Simulation summary

| Crystal | Symmetry | System | Method | Remark | Result |
|---|---|---|---|---|---|
| cubic scandium trialuminide | No. 221 | randomly placed Sb atoms on Al sites, Al-site fraction 4%, overall site fraction 2.9/100 | LDA on PBEsol geometries | - | electronic density of states at the Fermi energy, N(E$_F$) 0.38 states/(eV atom) |
| magnesium oxide | - | Pt$_{\mathrm{Mg}}$, charge -1, spin 1/2, about D4h symmetry, nucleus: Mg with 6 O at 1.89 to 2.14 Å, 4.34 Å from the atom with the most spin, mean of 2 alike | PBEsol on HSE06 geometries | - | magnesium-25 quadrupole coupling constant eQV_zz/h -14.4 MHz; spin density integrated over the atom's Voronoi cell -0.001 electrons |
| the gas-phase protolysis Ta((CH3)3CN)(N(CH3)2)3 + (CH3)3CNH2 → Ta((CH3)3CNH)((CH3)3CN)(N(CH3)2)2 + HN(CH3)2 | - | - | PBE0-D3(BJ)//ωB97X-D3(BJ) | the same calculation in ωB97M-V missed its lab check on transition metals' reaction enthalpies | enthalpy change of the reaction at 298 K -1.5 kJ mol⁻¹ |
| rutile tin dioxide | No. 136 | Zn$_{\mathrm{Sn}}$, net spin moment: 2 μB for charge 0, 1 μB for charge -1 | DD-r2SCAN + one-dimensional multiphonon theory with HSE06 coupling | the same atoms are lower as another defect; the carrier changes its orbital on the way; other routes probably dominate; depends on where the coupling is taken; such values missed their lab check badly, and real capture can be far faster | direct nonradiative multiphonon electron capture cross section at T = 300 K, initial charge state 0 1.3e-18 cm² |
| bilayer of GaSe-type GaInS2 (S-In-Ga-S from the bottom) on PtSe2 with its upper layer shifted 1/6 of the cell's long diagonal from AbC CbbC stacking | - | stacking written bottom first, anion sites capitalized, strained to a common cell, AbC AccA stacking sits at 1/3 | r2SCAN+rVV10 | not checked against measurements | energy relative to AbC AccA stacking 50.08 meV per unit cell; interlayer distance between facing atomic planes 3.493 Å; dipole potential step (upper vacuum relative to lower vacuum) 438.5 mV |
| the gas-phase insertion TiI4 + SiF2 → Ti(SiF2I)I3 | - | - | ωB97X-D3(BJ) | - | Ti···I separation in the product after cleavage of this bond 4.07 Å; Mayer bond order of the broken Ti-I bond in the product 0.07; Mayer bond order between the newly bonded Si and I atoms in the product 1.16 |
| hexagonal titanium silicon carbide | No. 194 | Sn diffusing by the vacancy mechanism, substituting for Si, as a complex with a vacant Si site | PBEsol on r2SCAN geometries | the same calculation in r2SCAN missed its lab check; diffusion in real samples may be far faster | equilibrium-vacancy diffusion activation energy with μ_Si set to bulk Si 3.35 eV |
| single Nb atom on free-standing monolayer 1H-MoSe$_2$ with one Se of the top layer substituted by O | - | transition state for permeation through the layer | r2SCAN+rVV10 | the highest hop lies on one face, not in the crossing | vertical displacement from the sheet midplane, upward positive -2.55 Å; atoms-in-molecules (AIM) charge on Nb 1.05 e; Hirshfeld moment on Nb 1.40 Bohr magnetons; total magnetisation 1 Bohr magnetons; shortest Nb-Se distance 2.34 Å; shortest Nb-Mo distance 2.66 Å |